Calculated properties

DFT-r2SCAN run on Ba3In2O5F2 (I4/mmm), (100) surface, ending in Ba3In2O5F2 over Ba3In2O5F2 finished: E_CBM − ESS (lowest unoccupied surface state) = 1.03 eV, direction-averaged surface stress (tensile positive) = 1.2 N/m
DFT-r2SCAN run on Bi1 Cu1 Pd1 S3(0 1 0) (P2₁2₁2₁), Bi1 Cu1 Pd1 S3-terminated, with Bi1 Cu1 Pd1 S3, pattern: 2 of 2 that end so beneath finished: E_CBM − ESS (lowest unoccupied surface state) = 0.23 eV, direction-averaged surface stress (tensile positive) = 0.9 N/m
r2SCAN+U run on disodium manganese diphosphate(1 0 0) (P1̄), O-terminated, with MnO beneath finished: E_CBM − ESS (lowest unoccupied surface state) = 0.73 eV, direction-averaged surface stress (tensile positive) = 1.0 N/m
r2SCAN+U run on Sr3Fe2O5 (Immm), (101) surface, ending in half a plane of Sr over Sr and O finished: E_CBM − ESS (lowest unoccupied surface state) = 0.72 eV, direction-averaged surface stress (tensile positive) = 0.0 N/m
DFT-r2SCAN run on yttrium(III) fluoride(101̄0) (P3̄c1), F-terminated, with YF, F and F beneath finished: E_CBM − ESS (lowest unoccupied surface state) = 0.94 eV, direction-averaged surface stress (tensile positive) = 1.9 N/m
DFT-r2SCAN run on Cu2WO4 (P-1), (001) surface, ending in half a plane of Cu over CuO finished: E_CBM − ESS (lowest unoccupied surface state) = 0.20 eV, direction-averaged surface stress (tensile positive) = -1.6 N/m
r2SCAN+U run on Mn1 O8 S2 Sr1(101̄1) (R3̄), O-terminated, with half a plane of Mn and O beneath finished: E_CBM − ESS (lowest unoccupied surface state) = 0.35 eV, direction-averaged surface stress (tensile positive) = -0.4 N/m
r2SCAN+rVV10 run on Au3 F8(1 0 1̄) (P2₁/c), F-terminated, with AuF₂ beneath finished: E_CBM − ESS (lowest unoccupied surface state) = 0.62 eV, direction-averaged surface stress (tensile positive) = 0.4 N/m
r2SCAN+rVV10 run on K1 Sb1 Zn1(0001) (P6₃/mmc), terminated by half a plane of K, with ZnSb beneath (remark: The ionisation energy lies outside the usual range, so it may be wrong) finished: E_CBM − ESS (lowest unoccupied surface state) = 0.33 eV, direction-averaged surface stress (tensile positive) = -0.2 N/m
DFT-r2SCAN run on alpha-cadmium diphosphide(1 1 0), Cd-terminated, with CdP₂ beneath finished: E_CBM − ESS (lowest unoccupied surface state) = 0.11 eV, direction-averaged surface stress (tensile positive) = 0.1 N/m
r2SCAN+U run on BaMn2Si2O7 (C2/c), (001) surface, ending in MnO over O finished: E_CBM − ESS (lowest unoccupied surface state) = 0.52 eV, direction-averaged surface stress (tensile positive) = 0.8 N/m
r2SCAN+rVV10 run on CdBe4Te5 (I-4m2), (001) surface, ending in half a plane of Cd over Te finished: E_CBM − ESS (lowest unoccupied surface state) = 0.49 eV, direction-averaged surface stress (tensile positive) = -0.7 N/m
DFT-r2SCAN run on Ca4 N1 P1 Se1(0 0 1) (Cmcm), terminated by half a plane of Ca, with Ca₂PNSe beneath finished: E_CBM − ESS (lowest unoccupied surface state) = 0.15 eV, direction-averaged surface stress (tensile positive) = 0.6 N/m
DFT-r2SCAN run on Mg6 S5 Se1(1 0 1̄) (C2/m), Mg6 S5 Se1-terminated, with Mg6 S5 Se1 beneath finished: E_CBM − ESS (lowest unoccupied surface state) = 0.14 eV, direction-averaged surface stress (tensile positive) = 1.7 N/m
r2SCAN+rVV10 run on Al2 Si1 Te1(1 1 0) (I4̄2d), Al-terminated, with SiTe beneath finished: E_CBM − ESS (lowest unoccupied surface state) = 0.38 eV, direction-averaged surface stress (tensile positive) = 0.7 N/m
DFT-r2SCAN run on CrFeP (Pnma), (001) surface, ending in Cr over P finished: E_CBM − ESS (lowest unoccupied surface state) = 0.34 eV, direction-averaged surface stress (tensile positive) = -0.1 N/m